PBEsol+DMFT predicts that SrYMg₄Co₂ in Amm2, No. 38 has a largest lasting magnetic moment of any d shell in the paramagnetic regime of 0.466 μB, a max. instantaneous d moment of 1.357 μB and a m*/m_band of 1.473.

PBEsol+DMFT gives CaSrCrSnO₆ in F4̄3m, No. 216 a largest lasting magnetic moment of any d shell in the paramagnetic regime of 1.951 μB and a max. instantaneous d moment of 2.288 μB.

PBEsol+DMFT predicts that Cu3AlS4 in I-42m has a largest lasting magnetic moment of any d shell in the paramagnetic regime of 0.035 μB, a max. instantaneous d moment of 0.486 μB and a m*/m_band of 1.033.

PBEsol+DMFT predicts that Mo₄MnGaSe₈ in F4̄3m, No. 216 (-3% biaxial strain in the (111) plane, other dimensions held) has a largest lasting magnetic moment of any d shell in the paramagnetic regime of 3.009 μB and a max. instantaneous d moment of 3.227 μB.

PBEsol+DMFT gives Ta₃Ni₂ in I4/mmm, No. 139 a largest lasting magnetic moment of any d shell in the paramagnetic regime of 0.037 μB, a max. instantaneous d moment of 1.043 μB and a m*/m_band of 1.080.

PBEsol+DMFT predicts that Fe₄CoGa₅ in P4/mmm, No. 123 (-2% biaxial strain in the (001) plane) has a largest lasting magnetic moment of any d shell in the paramagnetic regime of 0.700 μB, a max. instantaneous d moment of 1.806 μB and a m*/m_band of 1.801.

PBEsol+DMFT gives NiFe₂Se₄ in C2/m, No. 12 (-0.75% biaxial strain in the (001) plane) a largest lasting magnetic moment of any d shell in the paramagnetic regime of 1.946 μB, a max. instantaneous d moment of 2.470 μB and a m*/m_band of 3.661.

PBEsol+DMFT predicts that LuCoGa₅ in P4/mmm, No. 123 (-1.6% uniaxial strain along [110]) has a largest lasting magnetic moment of any d shell in the paramagnetic regime of 0.065 μB, a max. instantaneous d moment of 1.347 μB and a m*/m_band of 1.099.

PBEsol+DMFT gives Mg3PtPd8 in R-3m a largest lasting magnetic moment of any d shell in the paramagnetic regime of 0.055 μB, a max. instantaneous d moment of 0.650 μB and a m*/m_band of 1.062.

PBEsol+DMFT gives CoSe in I4/m, No. 87 a largest lasting magnetic moment of any d shell in the paramagnetic regime of 0.326 μB, a max. instantaneous d moment of 1.458 μB and a m*/m_band of 1.708.

PBEsol+DMFT gives Pd₆Pt in C2/m, No. 12 a largest lasting magnetic moment of any d shell in the paramagnetic regime of 0.107 μB, a max. instantaneous d moment of 0.745 μB and a m*/m_band of 1.163.

PBEsol+DMFT gives MgTiFe₄ in F4̄3m, No. 216 (-0.5% uniaxial strain along [111]) a largest lasting magnetic moment of any d shell in the paramagnetic regime of 0.887 μB, a max. instantaneous d moment of 1.954 μB and a m*/m_band of 2.209.

PBEsol+DMFT gives Ru₆CoNi₃ in P4mm, No. 99 (-2.4% biaxial strain in the (001) plane) a largest lasting magnetic moment of any d shell in the paramagnetic regime of 0.461 μB, a max. instantaneous d moment of 1.575 μB and a m*/m_band of 1.423.

PBEsol+DMFT predicts that Zr2CoZn in P4/mmm (remark: not the ground state) has a largest lasting magnetic moment of any d shell in the paramagnetic regime of 0.549 μB and a max. instantaneous d moment of 1.531 μB.

PBEsol+DMFT gives TaNi₇ in I4/mmm, No. 139 a largest lasting magnetic moment of any d shell in the paramagnetic regime of 0.260 μB, a max. instantaneous d moment of 1.031 μB and a m*/m_band of 1.820.

PBEsol+DMFT predicts that Cr2B3 in Cmcm (+2.4% shear strain between [100] and [001]) has a largest lasting magnetic moment of any d shell in the paramagnetic regime of 0.392 μB, a max. instantaneous d moment of 1.926 μB and a m*/m_band of 1.329.

PBEsol+DMFT predicts that BaFePtP₂ in F222, No. 22 (-1.5% uniaxial strain along [110]) has a largest lasting magnetic moment of any d shell in the paramagnetic regime of 0.854 μB, a max. instantaneous d moment of 1.901 μB and a m*/m_band of 1.756.

PBEsol+DMFT gives HfV₂N₃ in P2₁/m, No. 11 a largest lasting magnetic moment of any d shell in the paramagnetic regime of 0.546 μB, a max. instantaneous d moment of 1.818 μB and a m*/m_band of 1.606.

PBEsol+DMFT gives Ti₄O₅ in I4/m, No. 87 (+3% uniaxial strain along [001]) a largest lasting magnetic moment of any d shell in the paramagnetic regime of 0.180 μB, a max. instantaneous d moment of 1.437 μB and a m*/m_band of 1.383.

PBEsol+DMFT predicts that MoMnNi₂ in I4/mmm, No. 139 has a largest lasting magnetic moment of any d shell in the paramagnetic regime of 1.879 μB, a max. instantaneous d moment of 2.652 μB and a m*/m_band of 3.024.

PBEsol+DMFT predicts that TiTe₂ in P6₃mc, No. 186 has a largest lasting magnetic moment of any d shell in the paramagnetic regime of 0.121 μB, a max. instantaneous d moment of 1.543 μB and a m*/m_band of 1.155.

PBEsol+DMFT gives Co₃Pd₅ in P2/m, No. 10 (remark: not the ground state) a largest lasting magnetic moment of any d shell in the paramagnetic regime of 1.858 μB and a max. instantaneous d moment of 1.989 μB.

PBEsol+DMFT gives TaWCo4 in P-3m1 a largest lasting magnetic moment of any d shell in the paramagnetic regime of 0.296 μB, a max. instantaneous d moment of 1.498 μB and a m*/m_band of 1.365.

PBEsol+DMFT predicts that Ta4Pd in I4/m (at 2.5 GPa) has a largest lasting magnetic moment of any d shell in the paramagnetic regime of 0.029 μB, a max. instantaneous d moment of 0.864 μB and a m*/m_band of 1.006.

PBEsol+DMFT predicts that WMo₈ in I4/mmm, No. 139 has a largest lasting magnetic moment of any d shell in the paramagnetic regime of 0.073 μB, a max. instantaneous d moment of 1.747 μB and a m*/m_band of 1.092.

PBEsol+DMFT gives Ni₂CuIn₂ in P3m1, No. 156 a largest lasting magnetic moment of any d shell in the paramagnetic regime of 0.068 μB, a max. instantaneous d moment of 0.970 μB and a m*/m_band of 1.234.

PBEsol+DMFT gives Fe13Ge3 in Pm-3m a largest lasting magnetic moment of any d shell in the paramagnetic regime of 2.425 μB and a max. instantaneous d moment of 2.653 μB.

PBEsol+DMFT gives Ti₂V₂CN₃ in Cmmm, No. 65 a largest lasting magnetic moment of any d shell in the paramagnetic regime of 0.391 μB, a max. instantaneous d moment of 1.802 μB and a m*/m_band of 1.459.

PBEsol+DMFT predicts that Co₃Al₂ in R3̄m, No. 166 has a largest lasting magnetic moment of any d shell in the paramagnetic regime of 0.454 μB, a max. instantaneous d moment of 1.449 μB and a m*/m_band of 1.790.

PBEsol+DMFT gives HfFe4Al8 in I4/mmm a largest lasting magnetic moment of any d shell in the paramagnetic regime of 0.875 μB, a max. instantaneous d moment of 1.851 μB and a m*/m_band of 2.387.

PBEsol+DMFT predicts that MoCo₃NiSi₇ in Pmm2, No. 25 has a largest lasting magnetic moment of any d shell in the paramagnetic regime of 0.104 μB, a max. instantaneous d moment of 1.752 μB and a m*/m_band of 1.118.

PBEsol+DMFT predicts that HgCoC₄N₄Se₄ in I4̄, No. 82 (-1.6% biaxial strain in the (001) plane) has a largest lasting magnetic moment of any d shell in the paramagnetic regime of 2.782 μB and a max. instantaneous d moment of 2.835 μB.